Q: What does a mean-field microkinetic model on optB88-vdW//rev-vdW-DF2 (worse than guessing on published processes) give for thermal atomic layer deposition of Ni on Ni(111) from Ni(CO)4 and CH3CH2OH, with Ni(CO)4 dosed first (doses: 10 Pa for 2 s then 100 Pa for 10 s, with 5 s purges) (remark: this model missed its lab check; the model has no sink for the precursor's carbon, so any that stays limits growth; unlimited, CVD-like growth from an endless supply of gas, with solid C favoured)?
A: The net growth per cycle (GPC) of Ni at 100 °C is 10 atoms/nm², the net growth per cycle (GPC) of Ni at 200 °C is 5400 atoms/nm², the net growth per cycle (GPC) of Ni at 300 °C is 150000 atoms/nm² and the net growth per cycle (GPC) of Ni at 400 °C is 160000 atoms/nm².

Task: estimate the result of a mean-field microkinetic model on RPBE//rev-vdW-DF2 (worse than guessing on published processes) for Ni(CH2CHCH2)2/SiH4/H2 thermal ALD of NiSi on Ni/Si-terminated NiSi(010), cell axes ordered b < a < c (doses: 10 Pa for 2 s then 100 Pa for 10 s then 100 Pa for 10 s, with 5 s purges) (remark: this model missed its lab check; growth from the precursor alone may be false; the precursor already loosens a ligand as it lands; the model has no sink for the precursor's carbon, so any that stays limits growth; saturation is unsure, as dense layers rebuild the surface; self-limited growth, off the film's composition, with solid SiC favoured; the precursor alone deposits more if its residues can form a compound).
Answer: net growth per cycle (GPC) of Ni at 200 °C 6.9 atoms/nm² and net growth per cycle (GPC) of Si at 200 °C 14 atoms/nm²

Q: What does a mean-field microkinetic model on optB88-vdW//rev-vdW-DF2 (worse than guessing on published processes) give for NiAl thermal ALD with alternating Ni(CO)4 and AlH(CH3)2 pulses, Ni(CO)4 first, on NiAl(110) with mixed Al–Ni termination (doses: 10 Pa for 2 s then 100 Pa for 10 s, with 5 s purges) (remark: this model missed its lab check; growth from the precursor alone may be false; the model has no sink for the precursor's carbon, so any that stays limits growth; saturation is unsure, as dense layers rebuild the surface; unlimited, CVD-like growth from an endless supply of gas, off the film's composition, with solid C favoured; not yet steady)?
A: The net growth per cycle (GPC) of Ni at 200 °C is 3200 atoms/nm².

Task: estimate the result of a mean-field microkinetic model on rev-vdW-DF2 (worse than guessing on published processes) for the thermal ALD cycle Ni(CH2CHCH2)2 → purge → SiH2I2 → purge for NiSi2 on the Si-terminated (111) surface of NiSi2 (doses: 10 Pa for 2 s then 100 Pa for 10 s, with 5 s purges) (remark: this model missed its lab check; growth from the precursor alone may be false; the model has no sink for the precursor's carbon, so any that stays limits growth; saturation is unsure, as dense layers rebuild the surface; no growth of NiSi2, with solid C favoured; that may be false, as this functional puts deposition too far uphill).
Answer: net growth per cycle (GPC) of Ni at 200 °C 0.021 atoms/nm² and net growth per cycle (GPC) of Si at 200 °C 0.00 atoms/nm²